First-principles data

Crystal & System & Theory & Remark & Result \\
\hline
OH-terminated m-HfO$_{2}$(-111) (terminal OH: 2.3 nm⁻², bridging OH: 2.3 nm⁻²) & N atom (in C4H12NSi; bonded to 2 C and Si, and to Hf of the surface) of the adsorbed product of the step O-H* + SiMe2(NMe2)2 → O-SiMe2(NMe2)* + HNMe2, coverage 0.76 × 10¹⁴ cm⁻² & HSE06 ΔSCF on r2SCAN+rVV10 geometries & its lab check passed, but had no case like this; the product may have lower forms & N 1s core-electron binding energy (CEBE) from the adsorbate-free substrate's vacuum level on a scale anchored to one measured line 404.06 eV \\
β-Si$_{3}$N$_{4}$(0001) surface with 6.0 NH$_{2}$ and 6.0 NH groups per nm² & surface N atom (bonded to H and Si, and to Ti of the adsorbate; donating an H bond to N; 0.1 Å above the adsorbate-free surface's top heavy atom) beside the adsorbed product of the step N-H* + Ti(NMe2)4 → N-Ti(NMe2)3* + HNMe2, coverage 0.67 × 10¹⁴ cm⁻² & PBEsol ΔSCF on r2SCAN+rVV10 geometries & its lab check passed, but had no case like this; the product may have lower forms & N 1s core-electron binding energy (CEBE) from the adsorbate-free substrate's vacuum level on a scale anchored to one measured line 400.64 eV; nitrogen 1s core-electron binding energy shift (ΔCEBE) from the same level in the substrate 0.09 eV \\
α-cristobalite SiO$_{2}$(101) surface with 4.9 single silanol groups per nm² & N atom (in C4H15HfN2O3Si; bonded to 2 C and Si) of the adsorbed product of the step Hf-O-H* + SiH(NMe2)3 → Hf-O-SiH(NMe2)2* + HNMe2 (earlier: HfCl4 binds at O-H and loses Cl as HCl, then H2O replaces the grafted group's Cl with OH, releasing HCl (three times)), coverage 0.61 × 10¹⁴ cm⁻² & r2SCAN ΔSCF on r2SCAN+rVV10 geometries & its lab check passed, but had no case like this; the product may have lower forms & N 1s core-electron binding energy (CEBE) from the adsorbate-free substrate's vacuum level on a scale anchored to one measured line 404.31 eV \\
clean Ru(0001) & N atom (in C10H24N3W; bonded to 2 C and W) of reacted W(NtBu)2(NMe2)2 (split into C10H24N3W (on Ru) and C2H6N (on Ru)), coverage 0.63 × 10¹⁴ cm⁻² & r2SCAN ΔSCF on r2SCAN+rVV10 geometries & its lab check passed, but had no case like this; other products may be lower & N 1s core-level binding energy relative to E$_{F}$ (calibrated against one experimental peak) 398.17 eV \\